formula, theory, remark, dissociation energy at 0 K [eV]
the gas-phase dissociation Zr(NMe2)(OH)⁻ → Zr(OH) + NMe2⁻, ωB97M-V//ωB97X-D3(BJ), not checked against measurements, 3.67